First-principles data

crystal  space group  system  method  remark  substitution energy [eV]
Au5Ag2Zn5  C2/m  Cd substituting for Au (next to 4 Ag, 2 Au and 6 Zn), 1 in 15  HSE06  -  0.42
ordered Cd0.4Zn0.6O  Imm2, no. 44  Ga-on-Cd substitution (Ga_Cd), 1 of 6 replaced  PBEsol  -  -1.79
Cu3TeS3F  R3m, no. 160  Se-on-Te substitution (Se_Te), 1 of 4 replaced  MS-B86bl  doubtful: it includes the strain energy of another functional's geometry  0.34
Zr2AuC  P63/mmc  Si substituting for C, 1 in 8  PET-OMAD-S (machine-learned potential)  -  2.16